When Ag self-diffusion along the Σ17 (410)[001] symmetric tilt grain boundary in fcc Ag is calculated with RPBE (remark: the same calculation in r2SCAN missed its lab check), the formation energy of the Ag vacancy is 0.27 eV and the formation energy of the Ag self-interstitial is 0.17 eV.